Computed values

crystal  system  method  remark  absolute height of the 1st of 3 peaks in the oxygen K-edge absorption spectrum [Mb]  maximum cross-section σ_max of O K-edge absorption peak 2 of 3 [Mb]  O K-edge NEXAFS cross section at the 3rd of 3 maxima [Mb]
low-density amorphous InGaZnO₄ (5.24 g/cm³)  O atom (neighbours Ga at 1.86 Å (which has 3 O), Zn at 1.87 Å (4 O), In at 2.06 Å (6 O); 2.84 Å from the defect) at an O vacancy (charge 0; the missing O was bonded to 1 In, 1 Ga and 1 Zn; nearest metals Ga at 1.4 Å, Zn at 1.8 Å, In at 2.2 Å, Zn at 3.0 Å and In at 3.5 Å), broadened by 1 eV, energy scale aligned to the experimental peak of ZnO  r2SCAN with a full core hole  not checked against measurements; a learned potential made the glass  1.15  0.73  0.85